B11 TiAu (P4/nmm), Rh substituting for Au, 1 in 16
functional: HSE06 hybrid DFT
energy of substitution: -0.34 eV

CdAlSbTe (R3m), As dopant on a Te site, 1 in 7
functional: DFT (PBEsol)
calculated largest energy gap near the Fermi level: 0.954 eV
calculated E_LUMO − E_HOMO: 0.000 eV

NbO-type WN, (110)-oriented surface, 3.9 Å film
functional: HSE06 hybrid DFT
calculated band gap: 0.00 eV

Ba2Pt4NiGe3 (P-4m2), neutral Ge vacancy defect (4-fold site), 30-atom cell
functional: optB88-vdW
mean density of states in a window of roughly ±0.4 eV centred on E_F: 0.697 states/eV per atom

Rb2NaRhBr6 (P-3m1), (10-10) surface, 12.7 Å film
functional: vdW-DF-cx
remark: doubtful: it includes the strain energy of another functional's geometry
specific surface energy: 0.20 J/m²

ZrTiSn (I4/mmm), (001) surface, 7.8 Å film
functional: DFT-LDA
mean density of states in a window of roughly ±0.2 eV centred on E_F: 1.594 states/eV per atom
near-E_F spin polarization: -3.95 %
max. atomic spin moment m_s: 0.114 Bohr magnetons

HfZr2Zn3 (P4/mmm), (110)-oriented surface, 7.0 Å film
functional: r2SCAN meta-GGA
calculated band gap: 0.00 eV

MgZrPd2 (P4/mmm)
functional: DFT (PBEsol)
lowest ω_opt(Γ) (< 0 if imaginary): 96.12 1/cm

V2Si2O7 (Fd-3m), S dopant on an O site (next to 4 V), 1 in 28
functional: r2SCAN meta-GGA
remark: doubtful
energy of substitution: 5.58 eV

PdCu3N (Pm-3m), P dopant on a N site, 1 in 7
functional: PET-OMAD-S (machine-learned potential)
energy of substitution: -0.06 eV

Mo3S3I (R-3), neutral I vacancy defect, 28-atom cell
functional: r²SCAN+SOC
mean density of states in a window of roughly ±0.4 eV centred on E_F: 0.560 states/eV per atom

tetragonal YSi2, (110)-oriented surface, 11.1 Å film
functional: r2SCAN meta-GGA
mean density of states in a window of roughly ±0.2 eV centred on E_F: 0.450 states/eV per atom

LaCu4AsP2 (P4/nmm), neutral Cu-on-La antisite, 32-atom cell, from the pure elements
functional: r2SCAN meta-GGA
formation enthalpy: 4.67 eV

BeCu2I4 (I-42m), (101)-oriented surface, 21.0 Å film
functional: HSE06 hybrid DFT
ionisation energy: 6.22 eV

MgCo5Ga4 (P4/mmm)
functional: MACE-MPA-0 (machine-learned potential)
Voigt–Reuss–Hill shear modulus: 72.46 GPa
E_VRH: 187.8 GPa
elastic stiffness constant C11: 218.7 GPa
elastic stiffness constant C12: 122.5 GPa
elastic stiffness constant C13: 121.7 GPa
elastic stiffness constant C33: 208.4 GPa

HgZn4Te5 (I-4m2), As substituting for Te (site 1 of 3), 1 in 25
functional: r2SCAN meta-GGA
energy of substitution: 1.27 eV